Calculated properties

With MACE-MPA-0 (machine-learned potential), we obtain for CO2 (carbon dioxide) (I-4m2, no. 119) a heat of formation of -1.06 eV/atom.
With MACE-MPA-0 (machine-learned potential), we obtain for MgY2O4 (I4/mmm) a heat of formation of -3.22 eV/atom.
With GGA-PBE, we obtain for Ni8GeSi7 (Pm) (+1.2% uniaxial strain along [001]) a longest Ge–neighbour distance in the first coordination sphere of 2.722 angstrom and a mean transverse normal strain of -0.348 %.
With DFT-LDA, we obtain for MgAg (R-3m, no. 166) (-4.5% equibiaxial strain in (0001), other strain components zero) (remark: without LO-TO splitting) a highest optical phonon frequency at Γ of 278 cm^-1.
With mBJ, we obtain for CdTi2SnO6 (R3, no. 146) a calculated Eg^dir of 2.233 eV.
Calculations on CsCNS (Pnma, no. 62) (shear strain of +3.6% between the [010] and [001] directions) with PBEsol+D3(BJ) yield a calculated Eg^dir of 3.902 eV.
Calculations on Sn2HgSe3 (P-3m1, no. 164) with PET-OMat-S (machine-learned potential) yield a bulk modulus of 36 GPa.
Calculations on spinel zinc gallate (Fd-3m, no. 227) with SevenNet-l3i5 (machine-learned potential) yield a bulk modulus of 169 GPa. Experimentally, it has a bulk modulus of 233 GPa (spinel).
With GGA-PBEsol, we obtain for Co3Cu2 (P-3m1, no. 164) (uniaxial strain ε = +3.6% along [0001]) (remark: doubtful) an energy relative to the unstrained structure of 12.27 meV/atom.
With GGA-PBEsol, we obtain for MgZnSnSe4 (I-4, no. 82) (shear strain of +0.75% between the [001] and [100] directions) an electron band mass of 0.16 m0.
Calculations on MgGa2P2 (R-3m, no. 166) with r²SCAN yield a density of states N(E) averaged over approximately EF ± 0.2 eV of 0.059 states/eV per atom.
With DFT-LDA, we obtain for SnSeS (P1) (+1% biaxial strain in the (001) plane) a calculated Eg^dir of 0.692 eV.